First-principles data

| crystal | functional | remark | Ea from the adsorbed reactant [eV] |
|---|---|---|---|
| elementary step CH3C(C)CH* → CH3CCH* + C* on NiAl(110) with mixed Al/Ni termination | r2SCAN+rVV10//rev-vdW-DF2 | the same calculation in rev-vdW-DF2 missed its lab check | 0.91 |
| the reaction SiBr2Cl* → SiBr2* + Cl* on Si-terminated Mo5Si3(110) | optB88-vdW//rev-vdW-DF2 | the same calculation in rev-vdW-DF2 missed its lab check; further bonds break past the saddle | 0.25 |
| the reaction CH3CH2CH2* → CH3CH2CH* + H* on Ru(10-15) | rev-vdW-DF2 | this method missed its lab check | 0.50 |
| decomposition of adsorbed CHCCH to adsorbed CHC and adsorbed CH on the Ir(111) surface | RPBE//rev-vdW-DF2 | - | 1.27 |